Computed values

We ran PBE on a thin film exposing the (010) face of CdHgTe₃Zn (film thickness ca. 9 Å, Miller indices {100} in the underlying tetragonal lattice, Se substitution at the outermost Te positions) and found that its average nearest-neighbour interatomic distance is 2.625 Å, its thickness between the outermost atoms is 6.885 Å and its substituent–host NN distance in the slab is 2.448 Å.
When a free-standing 2D crystal of MoS₄W (Pmma, #51) (2-layer slab) is calculated with PBE+D3(BJ), the average nearest-neighbour interatomic distance is 2.403 Å, the thickness between the outermost atoms is 9.217 Å and the average layer-to-layer distance is 6.075 Å.